DFT results

(101)-oriented α-cristobalite SiO2 with a single-silanol surface concentration of 4.9 × 10¹⁴ cm⁻², C atom (bonded to 2 N and C; one of 2 alike) of intact adsorbed bis(N,N'-diisopropylacetamidinato)magnesium, surface coverage 0.61 nm⁻²
functional: PBEsol ΔSCF on r²SCAN+rVV10 geometries
remark: its lab check passed, but had no case like this; at best metastable, as a reacted form is lower
C 1s core-level binding energy (CLBE, from the surface's pre-adsorption vacuum level, aligned to one measured peak): 291.76 eV

amorphous HfO2 with 6.7 OH groups/nm², C atom (in a molecule with no bond to the surface; bonded to H, 2 C and Ru; one of 8 alike) of intact adsorbed Ru(EtCp)2, surface coverage 0.84 nm⁻²
functional: PBEsol ΔSCF on r²SCAN+rVV10 geometries
remark: its lab check passed, but had no case like this; one small patch, and a learned potential made the glass
C 1s core-level binding energy (CLBE, from the surface's pre-adsorption vacuum level, aligned to one measured peak): 289.22 eV

Ru(0001)-(2×2) with 0.25 ML of O in hcp sites, C atom (bonded to 3 H and C) of intact adsorbed HNEtMe, surface coverage 0.99 nm⁻²
functional: RPBE ΔSCF on r²SCAN+rVV10 geometries
remark: its lab check passed, but had no case like this; the hole is probably overscreened in this small cell
C 1s BE (vs. EF, one-point calibration to experiment): 285.38 eV